Na7LiO4 (P-43m); LDA (VWN) (remark: doubtful); harmonic mean of the directional hole effective masses: 1.296 m_0
H-LaBO₃ (P2₁/m), (010) slab, slab thickness = 5.1 Å; GGA-PBE; conduction band minimum below the vacuum level: 2.88 eV
Cs₂KRbS₆ (Cm); GGA-PBEsol; density ρ: 3.197 g/cm³; avg. NN distance r_NN: 2.569 angstrom; a: 10.24 angstrom; lattice parameter b: 7.630 angstrom; c-axis lattice parameter: 7.749 angstrom; lattice angle β of the conventional cell: 90.32 deg
MgSi (P1̄); RPBE+D3; DOS near E_F (about ±0.4 eV): 0.287 states/eV per atom
YTiGe (P4/nmm), neutral Y vacancy (VY), 24-atom simulation cell; optB88-vdW; DOS near E_F (about ±0.4 eV): 1.117 states/eV per atom
MgSnN2 (R3m), (11-20) surface, 6.7 Å film; DFT-LDA; avg. NN distance r_NN: 1.989 angstrom; separation of the film's two opposite outermost atomic planes: 5.210 angstrom; shortest interatomic distance: 1.923 angstrom
IrPd (R3̄m); GGA-PBEsol; a: 2.719 angstrom; c-axis lattice parameter: 13.32 angstrom; density ρ: 17.44 g/cm³; avg. NN distance r_NN: 2.719 angstrom; shortest interatomic distance: 2.719 angstrom
Pd, Ir on a lattice site (IrPd), 1/27 substitution; SevenNet-l3i5 (machine-learned potential); energy of substitution: 0.46 eV
CuO (P6₃mc), (101̄0) slab, slab thickness = 5.3 Å; GGA-PBEsol; avg. NN distance r_NN: 1.818 angstrom; separation of the film's two opposite outermost atomic planes: 3.781 angstrom; shortest interatomic distance: 1.815 angstrom
MgHgZnTe₃ (P3m1), (112̄0) slab, slab thickness = 9.0 Å; GGA-PBEsol; ionization potential: 5.33 eV
Hg4Zn4S7Se (P3m1), Bi substituting for S (site 4 of 7), 14.3% Bi; GGA-PBE; a: 4.036 angstrom; c-axis lattice parameter: 28.23 angstrom; average distance from the impurity site to the 4 nearest atoms: 2.938 angstrom; relative change in volume per atom: 4.423 %
AgCu₃O₂, (0001)-oriented slab, thickness ≈ 12 Å, indices referred to the ordered cell, S substituted for the outermost O; DFT-LDA; calculated bandgap energy: 0.97 eV
Ta2NbC3 (Immm), (001) surface, 18.9 Å film; PET-OMat-S (machine-learned potential); surface energy γ: 2.91 J/m^2
SnPtS2Se2 (P-3m1), neutral S vacancy, 24-atom cell; DFT-LDA (remark: doubtful: the average over energy may be far from the value at the Fermi level itself, and can even change the other way); DOS near E_F (about ±0.4 eV): 0.142 states/eV per atom
MgPbTi₂O₆ (I4mm); DFT-LDA (remark: doubtful: the cell and its end members may not have kept one structure); excess enthalpy over a mechanical mixture of P4mm PbTiO₃ and P4mm MgTiO₃: 3.138 meV atom⁻¹
TiVP₄O₁₄ (P1); r²SCAN; ΔE_f: -2.55 eV/atom
Al₃FeCo₂Ni₂ (I4mm), neutral Ni vacancy (VNi), pure-element reservoirs, 32-atom supercell; PET-OMat-S (machine-learned potential); formation energy E_f: 1.34 eV
In₂GaAs₃ (I4̄m2), neutral In vacancy (VIn), 30-atom simulation cell; GGA-PBEsol; average outward relaxation of the first-neighbor shell around the defect: -0.427 angstrom; maximum host-atom displacement Δr_max: 0.500 angstrom
MgTe (P6₄22), neutral Te vacancy (VTe), supercell size: 24 atoms, chemical potential limit: Mg-rich; r2SCAN+D3(BJ) (remark: doubtful: it includes the strain energy of another functional's geometry); formation energy E_f: 2.31 eV
HfZrO4 (P-4m2); HSEsol; calculated widest gap in the density of states around E_F: 5.890 eV; calculated energy gap between occupied and unoccupied states: 5.890 eV
W₃MoGeSi₇ (I4mm), neutral Si vacancy (VSi) (next to 1 Ge, 4 Si and 5 W), 24-atom simulation cell; GGA-PBE; DOS near E_F (about ±0.4 eV): 0.336 states/eV per atom
Zn6S5Se (P3m1), P substituting for S (site 1 of 5), 20% P; GGA-PBEsol; calculated energy gap between occupied and unoccupied states: 0.000 eV
InGa₂AlO₆ (R3); PBE0@PBE; calculated widest gap in the density of states around E_F: 5.069 eV; calculated energy gap between occupied and unoccupied states: 5.069 eV
PdNiSi (P31m), neutral Pd antisite on the Si site (PdSi) (next to 3 Ni and 6 Pd), 27-atom simulation cell; GGA-PBE; average outward relaxation of the first-neighbor shell around the defect: 0.140 angstrom; maximum host-atom displacement Δr_max: 0.281 angstrom